Simulation summary

bare Ge(100), with buckled dimers (p(2×2)), etch step NF3(g) → F (on 1 Ge) + NF2 (on 1 Ge) (NF3 breaking its N-F bond), 1.28 nm² cell / transition-state theory on RPBE//r2SCAN+rVV10 (remark: not checked against measurements) / log10 r (r in s⁻¹ per free site) from the gas phase at 1 Torr, 25 °C: -3.3 / log10 r (r in s⁻¹ per free site) from the gas phase at 1 Torr, 250 °C: -0.7 / log10 r (r in s⁻¹ per free site) from the gas phase at 1 Torr, 600 °C: 0.9
amorphous InGaZnO4 with a low mass density of 5.24 g cm⁻³, H atom (neighbours Ga at 1.53 Å (which has 3 O); nearest O at 2.56 and 2.62 Å) at interstitial H (charge -1; as H on metal; nearest metals Ga at 1.5 Å, Ga at 2.8 Å, Zn at 3.0 Å, Ga at 3.1 Å and Zn at 3.7 Å) / r2SCAN meta-GGA (remark: such values missed their lab check, which had only other elements; a learned potential made the glass; usually not the lowest form at this charge) / ²H quadrupole coupling constant C_Q: 0.078 MHz / EFG asymmetry parameter η: 0.02
gas-phase reaction TiCp2(OtBu)2 → TiCp2(OtBu) + OtBu / r2SCAN-D4//PBE0-D3(BJ) (remark: not checked against measurements) / DH_298 (bond dissociation enthalpy): 273.8 kJ/mol
the gas-phase dissociative electron attachment e⁻ + AlMe2(dmae) → AlMe(dmae) + CH3⁻, dmae: 2-dimethylaminoethoxo / r2SCAN-D4//ωB97X-D3(BJ) (remark: not checked against measurements) / thermochemical onset at 0 K: 3.54 eV
free pair of neutral helium and boron atoms, unrestricted formalism, lowest electronic state obtained / scalar-relativistic ωB97M-V (remark: unlike r2SCAN's) / net number of unpaired spins at a separation of 0.9 Å: 1
amorphous In-Ga-Zn-O (In:Ga:Zn = 1:2:1), O atom (bonded to 1 In and 2 Ga; 2.83 Å from the defect) at an O vacancy holding two H (charge 0; as two H on metals; the missing O was bonded to 1 In, 2 Ga and 1 Zn; nearest metals Zn at 1.9 Å, Ga at 2.0 Å, In at 2.2 Å, Ga at 3.0 Å and Ga at 3.2 Å) / r2SCAN meta-GGA (remark: not checked against measurements; a learned potential made the glass; includes a lasting rearrangement of the glass; with the core hole its sign may differ) / initial-state oxygen 1s core-electron binding energy minus its mean value in the film without defects: -0.14 eV / initial-state chemical shift of the O 1s XPS binding energy from the same atom's defect-free value: 0.00 eV
H-covered AlN(000-1) surface, reaction In(CH3)3(g) + H* → In(CH3)2* + CH4(g) (exchange with a surface group; the molecule's C atom bonds to the surface group's H atom, and the rest of the molecule stays on the surface) at a surface N atom, 75% H coverage of the top-layer atoms, lateral cell area 1.00 nm² / transition-state theory on ωB97M-V//r2SCAN+rVV10 (remark: not checked against measurements) / log10 r (r in s⁻¹ per free site), from the gas phase at 1 Torr and 1100 °C: 1.3 / log10 r (r in s⁻¹ per free site), from the gas phase at 1 Torr and 1350 °C: 1.3 / log10 r (r in s⁻¹ per free site), from the gas phase at 1 Torr and 1600 °C: 1.2 / log10(k/s⁻¹) from the adsorbed state at 1100 °C: 8.5 / log10(k/s⁻¹) from the adsorbed state at 1350 °C: 9.4 / log10(k/s⁻¹) from the adsorbed state at 1600 °C: 10.0
OSiO on Al/Ni-terminated NiAl(110) / rev-vdW-DF2 (remark: this method missed its lab check) / formation energy referenced to gas-phase H2O, SiH4 and H2: -2.42 eV
rock-salt ScSe [Fm-3m, No. 225], crystal structure from r2SCAN / LAK (remark: the lattice has imaginary phonons at 295 K in one or more functionals) / vF (Fermi-surface average): 7.11 ×10⁵ m/s
amorphous Ta2O5 film surface with an areal OH density of 4.7/nm², (cyclopentadienyl)tris(dimethylamido)hafnium adsorbed, in-plane cell area 1.27 nm² / r2SCAN+rVV10 (remark: one patch of a glass that a learned potential made; the slab has a lower form) / change in surface dipole moment per simulation cell upon adsorption (positive when its positive end faces outward): 0.10 e Å / ZPVE contribution to the adsorption energy: 0.16 eV / harmonic-limit adsorption entropy at 250 °C, 1 bar: -270 J/(mol K)
SiHOH(ads) on Si-terminated MoSi2(112), tetragonal phase / rev-vdW-DF2 (remark: this method missed its lab check) / formation energy referenced to gas-phase H2O, SiH4 and H2: -1.34 eV
antipolar orthorhombic (Pbca) ZrO2 with Sc on 12.5% of the cation sites and F on 6.25% of the anion sites, stress-free, one quasi-random Zr28Sc4O60F4 cell / DFT-LDA (remark: not checked against measurements) / ΔE relative to the polar Pca2_1 phase: -10.8 meV per formula unit